Simulation summary

When the band of the bend of CH bonded to three C (mixed with the motion of the slab's own bonds; 8 modes per cell) at the reacting site after the step C-H* + Hf(NMe2)4 → C-Hf(NMe2)3* + HNMe2 on diamond(111), with one H on each top C atom (0.9 nm² cell) is calculated with r2SCAN+rVV10 (remark: the product may have lower forms), the intensity-weighted average harmonic wavenumber is 1264 cm-1 and the vibrational wavenumber in the harmonic approximation with hydrogen exchanged for deuterium is 1075 cm-1.

We ran ωB97M-V with measured sublimation enthalpies on the reaction Rh(EtCp)(chd)(g) + 9/2 CH3OH(g) → Rh(s) + 13/2 C2H4(g) + 9/2 HCHO(g) (chd: 1,3-cyclohexadiene) (remark: this method missed its lab check) and found that its 298 K reaction enthalpy is 5.67 eV.

When the etch step (*Ge)SiHCl2 + H2O(g) → *GeH + SiHCl2(OH)(g) (H2O breaking the last Si-Ge back bond) on hydrogen-terminated germanium (111) with one Ge-H bond per top-layer atom (1.25 nm² cell) is calculated with r2SCAN+rVV10 (remark: its k-points omit Γ, so the gap may be too wide), the slab LUMO energy vs. vacuum after reaction, with any gas-phase product removed is -3.20 eV.

We ran r2SCAN ΔSCF on r2SCAN+rVV10 geometries on an O atom (in C5H2F6O2; bonded to H and C; donating an H bond to O) of reacted hexafluoroacetylacetone (enol) (inserted into a surface Ge-Si bond) on (OH + H)/Si0.5Ge0.5(100) (Si–OH and Ge–H on each dimer, alternate sides of the row) (coverage 0.82 per nm²) (remark: its lab check passed, but had no case like this; one random arrangement of the alloy; other products may be lower) and found that its O 1s core ionization energy (relative to the vacuum level of the surface with no adsorbate, calibrated using one experimental peak) is 537.82 eV.

We ran r2SCAN on HSE06 geometries on a nearest-neighbor Ti_Hf–F_O pair in ordered Hf0.5Zr0.5O2 in Pc, monoclinic (polar orthorhombic phase, Hf and Zr in alternate (001) planes, charge -1, spin 1, on the O site with 2 Hf and 1 Zr at a mean 2.11 Å, about C1 symmetry, nucleus: Hf with 7 O at 2.06 to 2.29 Å, 3.5 Å from the atom with the most spin) (remark: hardly checked against measurements for such a metal; the isotropic part lacks core polarization) and found that its A_iso(¹⁷⁷Hf) is 2.74 MHz and its ¹⁷⁷Hf anisotropic hyperfine parameter b (A∥ = a + 2b) is 0.14 MHz.

We ran r2SCAN on a Zn atom (bonded to 4 O; 3.36 Å from the defect) at interstitial H (charge -1; as a hydroxyl; nearest metals Zn at 2.4 Å, Ga at 2.4 Å, In at 2.7 Å, Zn at 2.8 Å and Zn at 2.8 Å) in In-Ga-Zn oxide (amorphous, 1:3:2 metal atomic ratio) (remark: not checked against measurements; a learned potential made the glass; metals trap two of the electrons, and in HSE06 such forms are almost never as stable as charge +1; without the cell's charged background, about 0.2 eV higher per unit of positive charge; with the core hole its sign may differ) and found that its Zn 1s binding energy shift in the initial-state approximation, relative to the Zn mean in the pristine film is -0.15 eV and its Zn 1s binding energy shift in the initial-state approximation, relative to the same atom without the defect is -0.15 eV.

When a wurtzite-type Al0.86B0.14N(0001) capacitor with N-terminated TiN(111) electrodes at zero bias (8 cation planes thick, ordered alloy with zigzag chains of the rarer cation, rock-salt TiN strained to fit the film, single domain) is calculated with r2SCAN+rVV10 (remark: not checked against measurements), the average out-of-plane polar cation–anion displacement in the bulk is 0.56 Å.

When neutral hydrolysis of the Zr–N bond of ZrF3-NHZr(OH)3 (a model cluster for the oxidized zirconium nitride surface) in water (3 further explicit waters, in pure water, hydrolysis) is calculated with ωB97M-V/SMD//B3LYP-D4 (remark: this method missed its lab check; the change with temperature is unreliable; the metal has fewer neighbors than in many solids, so may react far more easily than its film; the metal may hold too few waters; ωB97M-V's barriers on metals are below measured ones; forms with a further bridge, which can be much lower, were left out), the activation free energy at 80 °C (largest rise from the reactants or any earlier minimum) is 58.1 kJ/mol, the log10 of the Eyring rate constant per bond (s⁻¹) in pure water at 80 °C is 4.3, the activation free energy at 160 °C (largest rise from the reactants or any earlier minimum) is 57.9 kJ/mol and the log10 of the Eyring rate constant per bond (s⁻¹) in pure water at 160 °C is 6.0.

We ran r2SCAN on nitrogen vacancies in wurtzite indium(III) nitride in P6_3mc, hexagonal (charge +1) (remark: a lower structure may have been missed; this charge state may not be the stable one) and found that its d(vac–In) for the 3 In atoms closest to the vacancy is 2.14 Å and its distance of the 4th nearest indium atom from the vacant lattice site is 2.19 Å.

We ran harmonic transition-state theory on rev-vdW-DF2 on the reaction Ir(EtCp)(chd)* → Ir(cyclo[CH2CHCHCHCHCH])(EtCp)* + H* on Ir(111) precovered with 3.7 NH per nm² (1.61 nm² cell, chd: 1,3-cyclohexadiene) (remark: this method missed its lab check on clean surfaces' barriers; the layer has a lower arrangement that the search missed; the search may have missed a lower arrangement of the layer; any barrier to entering the layer is left out; may be too fast, as any rise to the separated fragments isn't counted) and found that its common logarithm of the reaction probability per surface collision from the gas phase at 300 °C, layer blocking not included is -4.6.

We ran G0W0@r2SCAN + r2SCAN+rVV10 relaxation energies on the point defect Pd_Al in B3 aluminum antimonide (remark: spin-orbit coupling matters here, and is left out; less sure for a partly filled d or f shell; a charge may not be stable; not converged with the cell's size; not checked against measurements) and found that its (−2/−3) level relative to the valence band maximum is 1.80 eV.

When an excess Mn atom in non-crystalline HfO2 (charge +2, Fermi level at mid-gap, mean over cells' lowest sites) is calculated with r2SCAN+rVV10 on r2SCAN geometries (remark: not checked against measurements; a learned potential made the glass; the glass settled further in some cells), the heat of solution relative to bulk Mn is -1.02 eV and the E_sol vs. isolated Mn atom is -4.48 eV.

When a Zn atom (with a share of the trapped electrons; neighbours O at 1.94, 2.08 and 2.15 Å; nearest metal Zn at 2.46 Å; 4.96 Å from the defect) at interstitial H (charge -1; as a hydroxyl; nearest metals Zn at 2.4 Å, Zn at 2.4 Å, Zn at 2.7 Å, Zn at 2.9 Å and Ga at 3.3 Å) in amorphous Ga-Zn mixed oxide with a molar Ga-to-Zn ratio of 1:2 is calculated with LAK on r2SCAN geometries (remark: such values missed their lab check; a learned potential made the glass; metals trap two of the electrons, and in HSE06 such forms are almost never as stable as charge +1; includes a lasting rearrangement of the glass), the ⁶⁷Zn quadrupolar coupling constant C_Q is -24.2 MHz and the electric field gradient asymmetry parameter is 0.73.

When Ge on Al's site next to Ge on Al's site in wurtzite AlN in P63mc (charge +1, spin 1/2, about Cs symmetry, nucleus: N with 2 Ge at 1.82 to 2.20 Å and 2 Al at 1.87 Å, 2.2 Å from the atom with the most spin) is calculated with DD-PBE0 on HSE06 geometries (remark: this charge is never the stable one), the isotropic hyperfine parameter A_iso of ¹⁴N is 118 MHz, the axial part b of the ¹⁴N hyperfine interaction (A∥ = a_iso + 2b) is 9.81 MHz, the CQ(¹⁴N) is 1.54 MHz and the Voronoi atomic spin population ρ is 0.226 electrons.

We ran PBEsol on amorphous solid Ru48Si12N40 (melt-quenched) (remark: some light atoms bonded to each other; not fully relaxed; a learned potential made the glass) and found that its N(EF) is 0.56 states/(eV atom).

We ran r2SCAN on an In atom (with a share of the trapped electrons; neighbours O at 2.06, 2.11 and 2.13 Å; nearest metal Ga at 2.64 Å; 5.34 Å from the defect) at interstitial H (charge -1; as a hydroxyl; nearest metals In at 2.5 Å, In at 2.7 Å, In at 2.7 Å, In at 2.7 Å and In at 2.8 Å) in amorphous In-Ga mixed oxide with a molar In-to-Ga ratio of 2:1 (remark: such values missed their lab check, which had only other elements; a learned potential made the glass; metals trap two of the electrons, and in HSE06 such forms are almost never as stable as charge +1; includes a lasting rearrangement of the glass) and found that its ¹¹⁵In NMR quadrupolar coupling parameter C_Q is 352 MHz and its electric field gradient asymmetry parameter is 0.06.

When ZnO (wurtzite), Co content 8.33% of cation sites (stress-free, one quasi-random Zn44Co4O48 cell, lowest unconstrained path found for polarization reversal in 48 formula units) is calculated with LDA (remark: not checked against measurements; a structure has almost no gap, so the k-mesh may be too coarse), the energy barrier for polarization reversal is 66.3 meV per formula unit.

When the point defect Cu_Si in 3C-silicon carbide in F-43m, cubic (3C polytype, charge 0, spin 3/2, about Td symmetry, nucleus: C with 3 Si at 1.86 Å and 1 Cu at 2.01 Å, 2.01 Å from the atom with the most spin, mean of 4 alike) is calculated with r2SCAN on HSE06 geometries (remark: in a test radical the isotropic part was over 25% off the all-electron value), the ¹³C isotropic hyperfine parameter a_iso is 25.0 MHz and the dipolar ¹³C hyperfine coupling constant T (A∥ = a_iso + 2T) is 11.0 MHz.

When P63mc 4H-SiC with 0.781% substitution of Si by Bi (3.8×10²⁰ cm⁻³) (periodic array of neutral dopants, site beside 4 C (quasi-cubic), at the undoped r2SCAN lattice, site symmetry 3m, no spin-orbit coupling) is calculated with LAK on r2SCAN geometries (remark: not checked against measurements; another form is close in energy, and other methods may prefer it; one dopant per cell can't show mixed charge states), the free carriers per dopant in the host bands is 0.00.

When tantalum trialuminide in I4/mmm, tetragonal (D022 structure, in tension along [100], other stresses relaxed) is calculated with RPBE (remark: the same calculation in r2SCAN missed its lab check; in r2SCAN an instability sets in before the peak), the ideal tensile strength (first maximum of the true stress) is 19.2 GPa.

When a Ga atom (neighbours O at 1.89, 1.90, 1.92, 1.93 and 1.94 Å; nearest metal Ga at 3.03 Å; 2.58 Å from the defect) at interstitial H (charge +1; as a hydroxyl; nearest metals Ga at 2.3 Å, Ga at 2.6 Å, In at 2.7 Å, Ga at 2.8 Å and In at 3.0 Å) in In-Ga-Zn oxide (amorphous, 1:2:1 metal atomic ratio) is calculated with LAK on r2SCAN geometries (remark: such values missed their lab check; a learned potential made the glass), the ⁷¹Ga quadrupole coupling constant (C_Q) is 16.8 MHz and the electric field gradient asymmetry parameter is 0.06.

We ran r2SCAN+rVV10 on a gain peak (mostly the Si-O stretch of O bonded to Si and Zr) in the infrared difference spectrum (after less before, reacting groups only, field normal to the surface, 20 cm-1 line width) of the step O-SiMe3* + ZrCp(NMe2)3 → O-Zr(C5H5)(NMe2)2* + SiMe3(NMe2) (earlier: SiMe3(NMe2) binds at O-H and loses NMe2 as HNMe2) on α-cristobalite SiO2(101) surface with 4.9 single silanol groups per nm² (1.6 nm² cell) (remark: such values missed their lab check in r2SCAN+rVV10; the product may have lower forms) and found that its harmonic frequency ω is 1043 cm-1.

When an O atom (bonded to 3 Ga; 2.49 Å from the defect) at an O vacancy holding one H (charge +1; as H on metal; the missing O was bonded to 1 In and 2 Ga; nearest metals Ga at 1.7 Å, In at 2.2 Å, Ga at 2.8 Å, Ga at 3.0 Å and Ga at 3.3 Å) in amorphous In-Ga mixed oxide with a molar In-to-Ga ratio of 1:5 is calculated with LAK on r2SCAN geometries (remark: such values missed their lab check; a learned potential made the glass; includes a lasting rearrangement of the glass), the ¹⁷O quadrupolar coupling constant C_Q is 5.75 MHz.

We ran HSE06 on Si on Se's site in monoclinic As2Se3 in P21/c (on the 4e site with 2 As neighbours at a mean 2.43 Å) (remark: a charge may not be stable) and found that its ZPL (e⁻ capture at q = +1) is 1.21 eV, its lattice relaxation energy for electron capture by the +1 charge state is 0.55 eV, its luminescence peak if a centre of charge +1 captures an electron radiatively is 0.66 eV and its FWHM at 300 K of the luminescence from electron capture by a centre of charge +1 is 0.40 eV.